Relaxed structures from a DFT study of Ta on Zn's site in MgZnO2 (Pmc21)

They can include metastable forms and reference structures, such as a clean host or a free molecule. Learned potentials proposed many of the starting structures, and made any amorphous part.

A periodic cell (Mg16O32TaZn15, charge +3), relaxed in r2SCAN with forces of up to 0.42 eV/Å left:
64
Lattice="-6.5291 5.614 5.1527 -6.5291 5.614 -5.1527 -6.5291 -5.614 5.1527" pbc="T T T"
Mg -6.55 4.554 -2.604
Mg -9.778 4.664 -2.561
O -8.176 3.747 -1.967
O -4.896 3.788 -1.966
O -9.8 6.514 -1.938
Mg -9.76 0.931 -0.017
Mg -6.527 0.974 0.017
Mg -3.265 0.975 0.018
Zn -8.16 3.743 0.006
Zn -4.896 3.732 0.022
Zn -11.426 3.869 -0.043
Mg -13.039 6.586 0.028
Mg -9.811 6.585 0.028
Zn -11.425 9.344 0.006
O -8.185 1.859 0.608
O -4.896 1.859 0.615
O -13.046 4.684 0.614
O -9.805 4.683 0.614
O -6.536 4.67 0.634
O -11.425 7.485 0.629
O -13.054 10.321 0.603
O -11.428 1.819 0.916
Mg -9.77 -1.061 2.548
Zn -14.853 1.927 2.545
Zn -7.996 1.929 2.544
Mg -6.542 -0.95 2.591
Zn -4.896 1.866 2.589
Mg -16.332 4.635 2.603
Mg -6.517 4.634 2.604
Mg -13.114 4.74 2.567
Mg -9.736 4.739 2.567
Zn -14.673 7.495 2.592
Zn -11.424 7.505 2.605
Ta -11.422 1.841 2.838
O -4.896 -1.899 3.144
O -11.425 3.702 3.102
O -8.144 -1.868 3.185
O -13.021 0.92 3.168
O -9.826 0.918 3.17
O -6.52 0.901 3.214
O -14.664 3.746 3.175
O -8.185 3.746 3.177
O -4.895 3.736 3.187
O -16.352 6.545 3.151
O -13.055 6.557 3.207
O -9.793 6.556 3.208
Mg -6.563 -4.686 5.134
Zn -8.161 -1.871 5.158
Zn -14.698 3.744 5.163
Zn -8.154 3.744 5.164
Mg -13.132 0.899 5.255
Mg -9.718 0.9 5.257
O -11.426 1.872 5.256
Zn -11.425 3.844 5.317
O -8.136 -3.755 5.761
O -9.784 -0.944 5.786
O -14.703 1.87 5.758
O -8.146 1.87 5.759
O -16.325 4.709 5.755
O -13.07 4.703 5.766
O -9.782 4.703 5.767
Zn -14.707 1.879 7.744
Zn -11.425 1.861 7.757
O -13.027 0.931 8.303

A periodic cell (Mg16O32TaZn15, charge +1), relaxed in r2SCAN with forces of up to 0.47 eV/Å left:
64
Lattice="-6.5291 5.614 5.1527 -6.5291 5.614 -5.1527 -6.5291 -5.614 5.1527" pbc="T T T"
Mg -6.568 4.556 -2.64
Mg -9.81 4.66 -2.538
O -8.18 3.757 -1.978
O -4.899 3.814 -1.986
O -9.796 6.533 -1.95
Mg -9.762 0.918 0.01
Mg -6.505 0.953 -0.005
Mg -3.291 0.953 -0.003
Zn -8.169 3.747 -0.003
Zn -4.898 3.749 0.011
Mg -13.047 6.58 0.02
Mg -9.807 6.581 0.02
Zn -11.428 9.348 -0.031
Zn -11.427 3.869 0.145
O -8.152 1.862 0.561
O -4.898 1.878 0.596
O -6.535 4.694 0.613
O -11.427 7.484 0.605
O -13.067 10.279 0.575
O -13.108 4.723 0.669
O -9.746 4.723 0.669
O -11.428 1.773 0.766
Mg -9.759 -1.057 2.513
Zn -14.85 1.944 2.504
Zn -8.003 1.944 2.503
Mg -6.516 -0.955 2.613
Zn -4.898 1.858 2.579
Mg -16.343 4.675 2.597
Mg -13.121 4.75 2.615
Mg -6.513 4.676 2.597
Mg -9.734 4.752 2.616
Zn -14.759 7.488 2.586
Zn -11.429 7.52 2.584
Ta -11.429 1.858 2.757
O -11.426 3.723 2.896
O -13.107 0.917 2.964
O -9.748 0.919 2.963
O -4.899 3.735 3.147
O -8.146 -1.855 3.175
O -6.529 0.919 3.202
O -14.69 3.76 3.173
O -8.166 3.759 3.173
O -16.357 6.531 3.225
O -13.066 6.593 3.185
O -9.79 6.595 3.186
O -4.898 -1.74 3.397
O -11.425 1.681 4.711
Mg -6.564 -4.695 5.163
Zn -8.155 -1.867 5.151
Mg -13.131 0.909 5.179
Mg -9.721 0.906 5.175
Zn -14.653 3.742 5.168
Zn -8.204 3.742 5.169
O -8.174 -3.752 5.714
O -14.698 1.86 5.738
O -8.156 1.859 5.737
O -16.319 4.665 5.728
O -9.789 -0.921 5.765
Zn -11.428 3.476 5.827
O -13.032 4.7 5.754
O -9.826 4.699 5.755
Zn -14.628 1.877 7.741
Zn -11.429 1.971 7.711
O -13.03 0.918 8.377

A periodic cell (Mg16O32TaZn15, charge +2, atomic moments summing to 0.5 μB), relaxed in r2SCAN with forces of up to 0.30 eV/Å left:
64
Lattice="-6.5291 5.614 5.1527 -6.5291 5.614 -5.1527 -6.5291 -5.614 5.1527" pbc="T T T"
Mg -6.553 4.545 -2.62
Mg -9.784 4.661 -2.563
O -8.176 3.746 -1.978
O -4.898 3.781 -1.979
O -9.803 6.517 -1.952
Mg -9.76 0.925 0.018
Mg -6.526 0.975 -0.007
Mg -3.271 0.974 -0.006
Zn -8.163 3.746 -0.002
Zn -4.899 3.739 0.01
Zn -11.427 3.845 -0.001
Mg -13.046 6.586 0.012
Mg -9.809 6.586 0.013
Zn -11.428 9.348 -0.013
O -8.17 1.863 0.59
O -4.899 1.863 0.594
O -13.061 4.699 0.605
O -9.793 4.698 0.605
O -6.534 4.686 0.618
O -11.427 7.486 0.605
O -13.059 10.302 0.594
O -11.428 1.813 0.881
Mg -9.773 -1.069 2.532
Zn -14.848 1.924 2.528
Zn -8.007 1.925 2.529
Mg -6.541 -0.952 2.59
Zn -4.898 1.862 2.573
Mg -16.337 4.646 2.593
Mg -6.518 4.646 2.593
Mg -13.122 4.741 2.553
Mg -9.734 4.742 2.553
Zn -14.702 7.486 2.583
Zn -11.428 7.497 2.582
Ta -11.428 1.857 2.844
O -11.427 3.732 3.035
O -13.048 0.908 3.085
O -9.807 0.908 3.087
O -8.149 -1.867 3.174
O -4.898 -1.87 3.177
O -6.522 0.904 3.2
O -14.672 3.747 3.164
O -8.183 3.748 3.164
O -4.898 3.732 3.164
O -16.341 6.529 3.196
O -13.061 6.561 3.185
O -9.795 6.562 3.185
O -11.427 1.867 4.954
Mg -6.566 -4.69 5.17
Zn -8.162 -1.869 5.15
Mg -13.131 0.903 5.201
Mg -9.723 0.901 5.202
Zn -14.692 3.744 5.153
Zn -8.164 3.744 5.153
Zn -11.429 3.815 5.357
O -8.156 -3.751 5.743
O -14.694 1.866 5.739
O -8.161 1.866 5.739
O -16.325 4.688 5.746
O -9.791 -0.93 5.771
O -13.07 4.711 5.759
O -9.787 4.71 5.759
Zn -14.683 1.873 7.735
Zn -11.427 1.869 7.866
O -13.043 0.915 8.348

A periodic cell (Mg16O32TaZn15, charge +3), relaxed in r2SCAN with forces of up to 0.42 eV/Å left:
64
Lattice="-6.5291 5.614 5.1527 -6.5291 5.614 -5.1527 -6.5291 -5.614 5.1527" pbc="T T T"
Mg -6.555 4.573 -2.605
O -8.181 3.762 -1.979
O -4.898 3.804 -1.982
O -9.797 6.52 -1.951
Mg -9.749 0.928 -0.073
Zn -11.427 3.921 -0.101
Mg -6.526 0.994 0
Mg -3.268 0.994 0.003
Zn -4.898 3.744 0.005
Zn -8.166 3.752 -0.005
Mg -13.046 6.595 0.016
Mg -9.807 6.594 0.018
Zn -11.427 9.358 0.001
O -8.194 1.866 0.596
O -4.898 1.875 0.607
O -13.042 4.694 0.612
O -9.809 4.692 0.613
O -6.54 4.68 0.61
O -11.427 7.494 0.607
O -13.055 10.341 0.6
O -11.427 1.82 0.819
Mg -9.771 -1.041 2.548
Zn -14.858 1.945 2.534
Zn -7.981 1.955 2.524
Mg -6.545 -0.942 2.561
Mg -3.251 -0.941 2.562
Zn -4.896 1.873 2.582
Mg -6.515 4.645 2.58
Mg -13.122 4.757 2.565
Mg -9.735 4.752 2.567
Zn -14.681 7.507 2.577
Zn -11.428 7.526 2.583
Ta -11.421 1.859 2.696
O -4.897 -1.884 3.114
O -11.429 3.691 3.102
O -16.351 6.552 3.12
O -8.144 -1.851 3.177
O -6.525 0.906 3.199
O -12.986 0.958 3.175
O -9.864 0.955 3.176
O -4.896 3.745 3.177
O -14.671 3.759 3.166
O -8.18 3.761 3.167
O -13.055 6.576 3.191
O -9.801 6.574 3.193
Mg -6.575 -4.684 5.075
Zn -8.156 -1.864 5.152
Zn -14.7 3.753 5.157
Zn -8.153 3.753 5.158
Mg -13.116 0.925 5.269
Mg -9.736 0.922 5.261
Zn -11.426 3.839 5.324
O -11.425 1.885 5.494
O -14.707 1.882 5.744
O -8.148 1.882 5.742
O -13.072 4.723 5.736
O -9.781 4.722 5.738
O -8.128 -3.75 5.753
O -9.784 -0.936 5.761
O -16.326 4.724 5.754
Zn -11.425 1.869 7.646
Mg -9.807 -0.968 7.731
Zn -14.706 1.895 7.731
O -13.033 0.938 8.266

A periodic cell (Mg16O32TaZn15, charge +1), relaxed in r2SCAN with forces of up to 0.52 eV/Å left:
64
Lattice="-6.5291 5.614 5.1527 -6.5291 5.614 -5.1527 -6.5291 -5.614 5.1527" pbc="T T T"
Mg -6.56 4.554 -2.623
Mg -9.804 4.653 -2.521
O -8.172 3.756 -1.963
O -4.896 3.805 -1.971
O -9.799 6.528 -1.936
Mg -9.763 0.924 0.023
Mg -6.507 0.951 0.012
Mg -3.285 0.952 0.013
Zn -8.164 3.748 0.01
Zn -4.896 3.753 0.026
Mg -13.042 6.578 0.032
Mg -9.807 6.578 0.032
Zn -11.425 9.348 -0.013
Zn -11.425 3.845 0.134
O -8.153 1.863 0.586
O -4.897 1.878 0.605
O -6.533 4.696 0.623
O -11.424 7.486 0.622
O -13.061 10.285 0.592
O -13.097 4.716 0.669
O -9.753 4.717 0.669
O -11.425 1.791 0.813
Mg -9.761 -1.059 2.53
Zn -14.849 1.937 2.53
Zn -7.999 1.938 2.529
Mg -6.515 -0.961 2.632
Zn -4.896 1.857 2.585
Mg -16.342 4.675 2.608
Mg -13.12 4.747 2.615
Mg -6.508 4.676 2.607
Mg -9.729 4.75 2.614
Zn -14.749 7.491 2.598
Zn -11.425 7.513 2.602
Ta -11.43 1.856 2.806
O -11.423 3.723 2.922
O -13.096 0.913 2.996
O -9.755 0.916 2.998
O -8.149 -1.856 3.19
O -6.522 0.915 3.217
O -4.896 3.73 3.165
O -14.687 3.756 3.186
O -8.163 3.757 3.185
O -16.348 6.531 3.238
O -13.065 6.587 3.2
O -9.785 6.59 3.201
O -4.895 -1.769 3.384
O -11.424 1.742 4.744
Mg -6.559 -4.689 5.176
Zn -8.157 -1.867 5.163
Mg -13.114 0.922 5.208
Mg -9.735 0.921 5.209
Zn -14.65 3.745 5.182
Zn -8.198 3.745 5.181
O -8.17 -3.751 5.739
O -14.699 1.86 5.746
O -8.149 1.86 5.746
O -16.317 4.671 5.746
O -9.787 -0.919 5.776
Zn -11.424 3.5 5.816
O -13.029 4.699 5.778
O -9.82 4.699 5.776
Zn -11.426 1.963 7.704
Zn -14.631 1.879 7.751
O -13.032 0.918 8.391

A periodic cell (Mg40O80TaZn39, charge +1), relaxed in r2SCAN with forces of up to 0.21 eV/Å left:
160
Lattice="13.0582 0 0 6.5291 5.614 -10.3053 6.5291 11.228 5.1527" pbc="T T T"
Mg 6.488 4.543 -7.796
Mg 9.833 4.543 -7.797
Zn 11.596 7.556 -7.799
Zn 17.783 7.552 -7.796
Mg 9.851 10.353 -7.752
Mg 19.526 10.353 -7.752
Mg 13.072 4.645 -7.725
Mg 16.304 4.644 -7.724
Zn 14.689 7.491 -7.728
Mg 13.067 10.293 -7.697
Mg 16.312 10.291 -7.697
Ta 8.16 7.474 -7.552
O 6.486 6.528 -7.359
O 9.835 6.528 -7.361
O 21.218 9.336 -7.437
O 13.07 6.516 -7.108
O 16.306 6.516 -7.107
O 11.41 9.37 -7.134
O 14.689 9.362 -7.126
O 17.968 9.368 -7.132
O 13.05 12.155 -7.094
O 16.33 12.153 -7.094
O 19.593 12.165 -7.098
O 22.841 12.166 -7.098
O 8.161 7.327 -5.608
Zn 8.16 3.745 -5.159
Zn 14.691 14.947 -5.176
Zn 17.996 14.949 -5.156
Zn 24.443 14.948 -5.153
Zn 4.874 3.728 -5.129
Zn 11.446 3.726 -5.128
Zn 14.686 3.735 -5.146
Mg 6.468 6.538 -5.113
Mg 9.855 6.537 -5.117
Mg 13.078 6.563 -5.131
Mg 16.3 6.563 -5.129
Zn 11.404 9.371 -5.117
Zn 14.687 9.364 -5.131
Zn 17.975 9.37 -5.115
Mg 13.051 12.185 -5.124
Mg 16.329 12.183 -5.124
Mg 19.607 12.167 -5.123
Mg 22.832 12.168 -5.122
Zn 21.217 14.971 -5.143
O 6.525 4.695 -4.562
O 9.797 4.695 -4.563
O 11.44 7.47 -4.585
O 14.688 7.484 -4.557
O 17.938 7.469 -4.583
O 13.049 15.9 -4.584
O 16.332 15.901 -4.584
O 13.063 4.694 -4.536
O 16.313 4.693 -4.538
Zn 8.161 9.11 -4.473
O 9.767 10.295 -4.521
O 13.048 10.308 -4.54
O 16.329 10.307 -4.541
O 19.613 10.295 -4.521
O 11.413 13.082 -4.546
O 14.691 13.089 -4.544
O 17.968 13.083 -4.548
O 21.219 13.1 -4.542
O 19.59 15.941 -4.538
O 22.847 15.94 -4.538
Zn 4.902 1.869 -2.57
Zn 8.165 1.875 -2.591
Zn 11.426 1.868 -2.57
Zn 14.693 1.865 -2.577
Mg 6.542 4.67 -2.573
Mg 9.781 4.669 -2.573
Mg 13.056 4.661 -2.571
Mg 16.323 4.663 -2.572
Zn 11.397 7.488 -2.565
Zn 14.686 7.494 -2.569
Zn 17.983 7.488 -2.562
Zn 8.163 7.564 -2.555
Mg 13.06 10.275 -2.562
Mg 16.32 10.274 -2.563
Zn 11.419 13.084 -2.558
Zn 14.695 13.09 -2.557
Zn 17.97 13.085 -2.56
Zn 21.223 13.087 -2.553
Mg 9.808 10.284 -2.508
Mg 19.574 10.284 -2.508
O 8.161 3.748 -1.984
O 14.69 3.743 -1.957
O 4.903 3.759 -2.006
O 11.419 3.757 -2.005
O 13.051 6.534 -1.983
O 16.325 6.536 -1.984
O 11.44 9.364 -1.97
O 14.69 9.371 -1.984
O 17.941 9.365 -1.97
O 13.063 12.156 -1.965
O 16.325 12.155 -1.966
O 11.404 14.978 -1.97
O 14.69 15.022 -2.006
O 17.974 14.978 -1.969
O 21.217 14.974 -1.973
O 6.533 6.524 -1.937
O 9.79 6.523 -1.937
O 9.802 12.161 -1.945
O 19.584 12.161 -1.945
O 8.162 9.492 -1.817
Mg 3.309 0.928 0.003
Mg 13.014 0.927 0.003
Mg 6.55 0.954 -0.028
Mg 9.773 0.952 -0.026
Zn 4.932 3.776 -0.035
Zn 8.165 3.758 0.005
Zn 11.399 3.773 -0.033
Zn 14.695 3.832 -0.012
Mg 6.538 6.578 0.029
Mg 9.786 6.576 0.029
Mg 13.049 6.593 -0.017
Mg 16.332 6.594 -0.017
Zn 11.423 9.356 0.021
Zn 14.693 9.354 0.004
Zn 17.959 9.357 0.021
Mg 9.794 12.177 0.023
Mg 13.058 12.177 0.009
Mg 16.326 12.178 0.009
Mg 19.589 12.175 0.022
Zn 8.163 9.385 0.122
O 4.917 1.88 0.557
O 8.162 1.869 0.596
O 11.406 1.878 0.559
O 3.282 4.703 0.59
O 6.536 4.7 0.638
O 9.793 4.698 0.638
O 13.047 4.701 0.59
O 8.163 7.477 0.633
O 11.426 7.471 0.612
O 14.69 7.463 0.593
O 17.955 7.471 0.612
O 13.067 10.306 0.603
O 16.316 10.307 0.604
O 11.429 13.085 0.6
O 14.692 13.1 0.572
O 17.956 13.084 0.6
O 21.22 13.088 0.605
O 9.827 10.326 0.662
O 19.556 10.325 0.663
O 1.633 1.792 0.752
Zn 4.899 7.499 2.596
Zn 8.162 7.481 2.608
Zn 11.421 7.499 2.594
Zn 14.688 7.507 2.582
Mg 6.516 10.282 2.617
Mg 9.807 10.283 2.616
Mg 13.065 10.275 2.567
Mg 16.316 10.274 2.569
O 8.162 9.375 3.161
O 11.442 9.374 3.176
O 14.689 9.378 3.177
O 17.939 9.374 3.179
O 13.065 12.146 3.166
O 16.319 12.145 3.167
O 9.788 12.163 3.212
O 19.596 12.163 3.213

A periodic cell (Mg40O80TaZn39, charge +2, atomic moments summing to 0.5 μB), relaxed in r2SCAN with forces of up to 0.24 eV/Å left:
160
Lattice="13.0582 0 0 6.5291 5.614 -10.3053 6.5291 11.228 5.1527" pbc="T T T"
O 8.161 7.431 -9.39
Mg 6.501 4.531 -7.769
Mg 9.82 4.53 -7.769
Zn 11.602 7.549 -7.782
Zn 17.774 7.55 -7.78
Mg 13.067 4.639 -7.73
Mg 16.31 4.642 -7.729
Zn 14.686 7.481 -7.72
Mg 13.072 10.29 -7.714
Mg 16.305 10.289 -7.713
Mg 9.864 10.371 -7.746
Mg 19.513 10.37 -7.747
Ta 8.159 7.471 -7.441
O 21.218 9.361 -7.262
O 6.538 6.519 -7.188
O 9.781 6.518 -7.188
O 13.064 6.508 -7.098
O 16.31 6.51 -7.097
O 11.41 9.368 -7.138
O 14.687 9.357 -7.132
O 17.967 9.369 -7.137
O 13.062 12.16 -7.141
O 16.311 12.16 -7.141
O 19.585 12.18 -7.102
O 22.85 12.181 -7.102
O 8.162 7.489 -5.296
Zn 14.691 3.748 -5.161
Mg 13.066 12.203 -5.16
Mg 16.314 12.2 -5.16
Zn 14.691 14.954 -5.197
Zn 17.961 14.981 -5.172
Zn 24.471 14.983 -5.169
Zn 4.873 3.723 -5.127
Zn 8.16 3.71 -5.143
Zn 11.451 3.72 -5.126
Mg 6.452 6.516 -5.081
Mg 9.871 6.514 -5.08
Mg 13.08 6.557 -5.124
Mg 16.299 6.56 -5.123
Zn 11.465 9.367 -5.137
Zn 14.688 9.367 -5.136
Zn 17.923 9.368 -5.136
Mg 19.576 12.224 -5.133
Mg 22.864 12.224 -5.132
Zn 21.216 14.982 -5.143
Zn 8.164 9.443 -4.931
O 11.438 7.481 -4.57
O 14.688 7.489 -4.554
O 17.943 7.481 -4.57
O 9.814 10.32 -4.554
O 19.573 10.32 -4.554
O 11.443 13.11 -4.557
O 14.691 13.103 -4.555
O 17.939 13.108 -4.557
O 21.22 13.096 -4.554
O 13.07 15.925 -4.553
O 16.309 15.926 -4.552
O 6.532 4.68 -4.546
O 9.791 4.677 -4.547
O 13.064 4.691 -4.532
O 16.317 4.693 -4.532
O 13.062 10.332 -4.545
O 16.321 10.329 -4.547
O 19.578 15.932 -4.542
O 22.856 15.934 -4.541
Zn 4.892 1.858 -2.565
Zn 8.163 1.859 -2.566
Zn 11.434 1.856 -2.567
Zn 14.691 1.857 -2.614
Mg 6.525 4.617 -2.573
Mg 9.796 4.618 -2.574
Mg 13.064 4.642 -2.571
Mg 16.315 4.645 -2.57
Zn 11.467 7.494 -2.564
Zn 14.686 7.495 -2.567
Zn 17.913 7.495 -2.564
Mg 9.832 10.293 -2.56
Mg 13.07 10.288 -2.566
Mg 16.313 10.286 -2.568
Mg 19.553 10.294 -2.56
Zn 11.432 13.091 -2.568
Zn 14.696 13.082 -2.567
Zn 17.962 13.089 -2.568
Zn 21.227 13.1 -2.567
Zn 8.158 7.476 -2.22
O 8.163 9.379 -2.061
O 4.886 3.745 -1.981
O 8.161 3.747 -1.976
O 11.434 3.744 -1.984
O 6.515 6.515 -2.01
O 9.803 6.517 -2.01
O 13.065 6.512 -1.971
O 16.312 6.516 -1.971
O 11.439 9.363 -1.99
O 14.691 9.369 -1.984
O 17.944 9.365 -1.99
O 19.592 12.15 -1.975
O 9.799 12.15 -1.974
O 13.062 12.157 -1.959
O 16.327 12.156 -1.961
O 11.405 14.978 -1.963
O 14.689 15 -1.981
O 17.974 14.975 -1.963
O 21.218 14.977 -1.983
O 14.69 3.72 -1.947
Mg 3.287 0.931 0.003
Mg 6.539 0.947 -0.015
Mg 9.781 0.948 -0.013
Mg 13.034 0.93 0.005
Zn 4.906 3.749 -0.01
Zn 8.164 3.742 0.01
Zn 11.416 3.748 -0.013
Zn 14.691 3.849 -0.017
Mg 6.497 6.543 0.01
Mg 9.824 6.545 0.01
Mg 13.063 6.589 -0.006
Mg 16.318 6.591 -0.006
Zn 8.164 9.394 0.01
Zn 11.44 9.361 0.009
Zn 14.694 9.36 0.007
Zn 17.945 9.361 0.009
Mg 9.799 12.191 -0.008
Mg 13.059 12.177 0.014
Mg 16.326 12.178 0.013
Mg 19.587 12.189 -0.01
O 8.16 7.47 0.492
O 4.889 1.857 0.59
O 8.16 1.858 0.604
O 11.432 1.858 0.592
O 3.265 4.699 0.612
O 6.524 4.685 0.62
O 9.801 4.686 0.62
O 13.057 4.697 0.612
O 11.43 7.472 0.586
O 14.69 7.471 0.6
O 17.951 7.472 0.588
O 9.795 10.316 0.586
O 13.062 10.306 0.606
O 16.323 10.307 0.606
O 19.589 10.315 0.586
O 11.424 13.079 0.605
O 14.693 13.079 0.599
O 17.962 13.077 0.603
O 21.221 13.09 0.576
Zn 8.157 7.489 2.523
Zn 4.905 7.514 2.581
Zn 11.412 7.51 2.579
Zn 14.689 7.52 2.586
Mg 6.53 10.287 2.563
Mg 9.792 10.286 2.563
Mg 13.061 10.278 2.574
Mg 16.318 10.28 2.574
O 8.161 9.364 3.125
O 11.419 9.386 3.155
O 14.69 9.386 3.178
O 17.96 9.389 3.157
O 13.053 12.148 3.18
O 16.329 12.149 3.181
O 9.77 12.152 3.212
O 19.611 12.153 3.214

A periodic cell (Mg40O80TaZn39, charge +3), relaxed in r2SCAN:
160
Lattice="13.0582 0 0 6.5291 5.614 -10.3053 6.5291 11.228 5.1527" pbc="T T T"
O 8.16 7.442 -9.387
Mg 6.5 4.528 -7.772
Mg 9.821 4.527 -7.772
Zn 11.607 7.551 -7.782
Zn 17.772 7.551 -7.78
Mg 9.866 10.374 -7.75
Mg 19.512 10.375 -7.751
Mg 13.067 4.638 -7.731
Mg 16.311 4.641 -7.729
Zn 14.686 7.48 -7.719
Mg 13.072 10.288 -7.714
Mg 16.305 10.287 -7.712
Ta 8.161 7.479 -7.437
O 21.218 9.369 -7.254
O 6.542 6.52 -7.186
O 9.779 6.519 -7.187
O 13.063 6.509 -7.097
O 16.313 6.512 -7.097
O 11.408 9.366 -7.138
O 14.688 9.356 -7.132
O 17.971 9.366 -7.137
O 13.064 12.16 -7.149
O 16.314 12.16 -7.148
O 19.587 12.183 -7.106
O 22.852 12.183 -7.106
O 8.161 7.496 -5.293
Zn 14.691 3.747 -5.161
Mg 13.067 12.204 -5.165
Mg 16.314 12.202 -5.164
Zn 14.691 14.952 -5.201
Zn 17.961 14.981 -5.172
Zn 24.471 14.983 -5.17
Zn 4.874 3.722 -5.129
Zn 8.159 3.708 -5.145
Zn 11.449 3.72 -5.128
Mg 6.454 6.517 -5.08
Mg 9.869 6.516 -5.081
Mg 13.079 6.558 -5.123
Mg 16.301 6.56 -5.122
Zn 11.464 9.367 -5.137
Zn 14.688 9.366 -5.137
Zn 17.921 9.368 -5.136
Mg 19.576 12.227 -5.136
Mg 22.864 12.226 -5.135
Zn 21.216 14.983 -5.145
Zn 8.162 9.461 -4.969
O 11.435 7.482 -4.57
O 14.689 7.489 -4.555
O 17.947 7.483 -4.569
O 9.81 10.317 -4.56
O 13.06 10.331 -4.551
O 16.32 10.329 -4.552
O 19.573 10.318 -4.559
O 11.443 13.11 -4.56
O 14.691 13.103 -4.558
O 17.938 13.109 -4.56
O 21.22 13.096 -4.557
O 13.072 15.926 -4.556
O 16.307 15.928 -4.555
O 6.533 4.681 -4.547
O 9.788 4.68 -4.548
O 13.062 4.691 -4.534
O 16.318 4.692 -4.534
O 19.577 15.932 -4.543
O 22.856 15.933 -4.542
Zn 4.894 1.859 -2.568
Zn 8.163 1.861 -2.567
Zn 11.434 1.858 -2.569
Zn 14.692 1.857 -2.615
Mg 6.525 4.618 -2.573
Mg 9.796 4.617 -2.575
Mg 13.064 4.641 -2.573
Mg 16.315 4.643 -2.572
Zn 11.47 7.494 -2.565
Zn 14.688 7.495 -2.568
Zn 17.914 7.496 -2.563
Mg 9.828 10.293 -2.564
Mg 13.069 10.287 -2.569
Mg 16.313 10.287 -2.57
Mg 19.556 10.293 -2.564
Zn 11.432 13.09 -2.571
Zn 14.695 13.08 -2.571
Zn 17.962 13.088 -2.57
Zn 21.227 13.102 -2.57
Zn 8.165 7.482 -2.168
O 8.162 9.38 -2.053
O 4.887 3.746 -1.981
O 8.161 3.75 -1.974
O 11.434 3.745 -1.982
O 6.521 6.519 -2.01
O 9.806 6.517 -2.01
O 13.066 6.513 -1.974
O 16.315 6.516 -1.974
O 11.435 9.362 -1.995
O 14.691 9.368 -1.988
O 17.947 9.364 -1.994
O 9.799 12.149 -1.98
O 19.593 12.149 -1.981
O 13.062 12.158 -1.964
O 16.327 12.157 -1.965
O 11.406 14.976 -1.964
O 14.689 15 -1.982
O 17.973 14.974 -1.963
O 21.219 14.977 -1.983
O 14.69 3.72 -1.945
Mg 3.287 0.934 0.003
Mg 6.539 0.948 -0.015
Mg 9.782 0.949 -0.013
Mg 13.034 0.933 0.003
Zn 4.906 3.748 -0.013
Zn 8.164 3.739 0.009
Zn 11.414 3.748 -0.016
Zn 14.69 3.855 -0.018
Mg 6.493 6.541 0.014
Mg 9.83 6.541 0.015
Mg 13.063 6.59 -0.008
Mg 16.317 6.592 -0.009
Zn 8.162 9.404 0.023
Zn 11.439 9.361 0.005
Zn 14.693 9.361 0.004
Zn 17.944 9.362 0.007
Mg 9.8 12.193 -0.012
Mg 13.059 12.178 0.011
Mg 16.325 12.178 0.01
Mg 19.586 12.192 -0.014
O 8.161 7.47 0.482
O 4.888 1.86 0.595
O 8.16 1.858 0.607
O 11.434 1.861 0.596
O 3.265 4.696 0.61
O 6.523 4.682 0.619
O 9.8 4.683 0.62
O 13.056 4.695 0.609
O 11.432 7.473 0.585
O 14.691 7.471 0.597
O 17.95 7.473 0.586
O 9.797 10.317 0.585
O 13.06 10.306 0.602
O 16.323 10.307 0.603
O 19.586 10.317 0.586
O 11.425 13.081 0.604
O 14.692 13.08 0.599
O 17.96 13.079 0.603
O 21.221 13.09 0.575
Zn 8.159 7.489 2.521
Zn 4.905 7.518 2.578
Zn 11.416 7.515 2.577
Zn 14.691 7.524 2.583
Mg 9.794 10.29 2.563
Mg 13.061 10.281 2.571
Mg 16.318 10.283 2.572
Mg 19.586 10.29 2.564
O 8.161 9.364 3.121
O 11.42 9.388 3.155
O 14.69 9.388 3.175
O 17.959 9.39 3.157
O 9.772 12.157 3.212
O 13.053 12.151 3.18
O 16.33 12.153 3.181
O 19.612 12.157 3.213

A periodic cell (Mg16O32TaZn15, charge +3), relaxed in HSE06 with forces of up to 0.14 eV/Å left:
64
Lattice="-6.5291 5.614 5.1527 -6.5291 5.614 -5.1527 -6.5291 -5.614 5.1527" pbc="T T T"
Mg -6.548 4.532 -2.606
Mg -9.778 4.669 -2.558
O -8.179 3.747 -1.963
O -4.896 3.778 -1.952
O -9.796 6.521 -1.939
Mg -13.105 0.912 0.048
Mg -9.745 0.911 0.047
Mg -6.518 0.97 0.01
Mg -3.273 0.97 0.01
Zn -8.15 3.738 0.009
Zn -4.896 3.728 0.039
Zn -11.425 3.9 0.001
Mg -13.051 6.597 0.029
Mg -9.799 6.598 0.029
Zn -11.425 9.333 0.003
O -8.164 1.859 0.608
O -4.896 1.855 0.618
O -13.065 4.698 0.602
O -9.785 4.698 0.603
O -6.531 4.69 0.635
O -11.425 7.476 0.63
O -13.061 10.29 0.607
O -11.424 1.814 0.902
Mg -9.773 -1.082 2.547
Zn -14.855 1.939 2.538
Zn -7.995 1.939 2.538
Mg -6.542 -0.945 2.594
Zn -4.896 1.865 2.593
Mg -16.337 4.647 2.611
Mg -6.513 4.647 2.611
Mg -13.13 4.747 2.55
Mg -9.719 4.748 2.55
Zn -14.69 7.495 2.6
Zn -11.425 7.499 2.605
Ta -11.429 1.862 2.842
O -11.424 3.734 3.028
O -13.031 0.909 3.095
O -9.822 0.912 3.094
O -8.142 -1.866 3.19
O -4.896 -1.875 3.175
O -6.524 0.907 3.214
O -4.896 3.737 3.185
O -14.669 3.753 3.18
O -8.181 3.753 3.18
O -16.345 6.54 3.212
O -13.064 6.558 3.199
O -9.786 6.559 3.199
O -11.424 1.872 5.006
Zn -8.171 -1.876 5.162
Mg -13.13 0.897 5.198
Mg -9.719 0.896 5.198
Zn -14.686 3.733 5.166
Zn -8.164 3.733 5.166
Zn -11.425 3.832 5.288
O -8.157 -3.755 5.76
O -9.79 -0.924 5.788
O -14.677 1.861 5.765
O -8.173 1.861 5.765
O -16.318 4.677 5.76
O -13.054 4.693 5.763
O -9.796 4.693 5.763
Zn -14.688 1.881 7.753
Zn -11.425 1.869 8.042
O -13.034 0.926 8.366
